First-principles data

crystal  symmetry  system  method  result  observed
trigonal CoRu₄  P3̄m1  with the lattice vectors of Ru₄Ir  PBE  net magnetic moment μ 0.31 μ_B/atom  -
CuAu-ordered Ga₀.₅In₀.₅P  P4̄m2  under biaxial strain of +0.8% in the (001) plane  HSE06@PBE  computed direct gap Eg,dir 1.710 eV  unstrained Ga0.5In0.5P (alloy, F-43m): band gap = 1.98 eV